crystal & symmetry & theory & nearest neighbours (P–P) [Å] & nearest neighbours (As–As) [Å] & nearest neighbours (Sr–As) [Å] & nearest neighbours (Ba–P) [Å] \\
\hline
Ba$_{3}$Sr$_{3}$As$_{4}$P$_{2}$ & P$\bar{6}$2m, No. 189 & r2SCAN+rVV10 & 2.31 & 2.49 & 3.18 & 3.20 \\